First-principles data

Compound	System	Functional	Remark	Result
(10-10) face of AlN with all outermost Al singly NH2-terminated and all outermost N singly H-terminated	reaction N-AlH2(NEtMe2)* + NH3 → N-AlH(NH2)(NEtMe2)* + H2 (co-reactant's ligand exchange; following N-H* + AlH3(NEtMe2) → N-AlH2(NEtMe2)* + H2; the grafted Al is bonded to one N and two NH2 of the surface), 0.93 nm² cell	r²SCAN+rVV10	a ligand had already left the adsorbed group, unlike in the equation; the reference surface relaxed to a lower form; the starting fragment isn't quite the equation's	zero-point energy correction to the activation barrier from the adsorbed state -0.05 eV; ΔZPE‡ relative to the separated reactants 0.06 eV; change in zero-point energy upon adsorption, before any reaction 0.11 eV; ZPE contribution to ΔE_rxn (separated products relative to separated reactants) -0.14 eV
the aqueous cleavage of the Si-B bond of SiH2(OH)-BH3⁻ (a cluster model of boron-doped silicon) by F⁻ with NH4⁺	3 further explicit waters, etchant at 1 mol/L, its parts already together, direct path with no adduct	ωB97M-V/C-PCM//B3LYP-D4	this method missed its lab check	Gibbs free energy of the reactant complex relative to the separated reactants at 25 °C 18.3 kJ mol⁻¹; Gibbs energy of the first transition state relative to the separated reactants, 2 H transfers, 25 °C 117.7 kJ mol⁻¹; IM1 Gibbs energy minus the sum of the isolated reactant Gibbs energies (bond unbroken, T = 25 °C) 53.0 kJ mol⁻¹; Gibbs free energy of TS2 (2 H transfers) relative to the separated reactants at 25 °C 70.1 kJ mol⁻¹; ΔG_INT2 vs. infinitely separated reactants, intact bond, 25 °C 51.3 kJ mol⁻¹; Gibbs energy of the third transition state relative to the separated reactants (Si-F forms and Si-B breaks, 25 °C) 63.2 kJ/mol